{"compound": "Ag2InGaS4", "space_group": "I-4", "method": "phonons at Γ and the response to a field (r2SCAN+rVV10)", "static permittivity, as AMSET was given it": 9.2, "polar phonon's effective energy [meV]": 35}